Simulation summary

zuktamrurite (FeP2); MACE-MPA-0 (machine-learned potential) (remark: without LO-TO splitting); maximum zone-center phonon frequency (no LO-TO splitting): 414 cm^-1
Li6MoO6 (R-3); DFT (r2SCAN); mean atomic volume: 9.7 Å³ per atom
InGaN2 (Cm), uniaxial strain ε = +1.6% along [100]; DFT-PBE (remark: doubtful: the gap is so narrow that the bands may be inverted); harmonic mean of the directional hole effective masses: 0.126 m_e
Ge2SSe (Amm2); rev-vdW-DF2; ρ_calc: 4.942 g/cm^3; ⟨dNN⟩: 2.444 Å; a-axis lattice constant: 3.952 Å; unit cell dimension b: 3.940 Å; cell length c: 11.06 Å; ⟨d⟩ from the Ge site to its 5 NNs: 2.722 Å
TiMo2ReS8 (Pmm2), +1% biaxial strain in the (010) plane; r²SCAN+SOC; density of states within about 0.4 eV of the Fermi energy: 0.396 states/eV per atom
LiMnSi2O6 (C2/c); DFT (r2SCAN); magnetization M: 0.40 μB per atom
CoHfO3 (R-3); DFT-PBE; compression modulus: 158 GPa
Pt2Ir2GeSi3 (Pm), in the unit cell of Pt2Ni2GeSi3; DFT-PBE; density of states within about 0.2 eV of the Fermi energy: 0.132 states/eV per atom